bixbyite In2O3 (No. 206), scandium replacing indium, charge +1, spin 1/2, on the In site with 6 O at a mean 2.19 Å, about C1 symmetry by r2SCAN on HSE06 geometries → sum of In atomic spin populations -0.03 electrons, sum of O atomic spin populations 1.04 electrons, sum of Sc atomic spin populations -0.01 electrons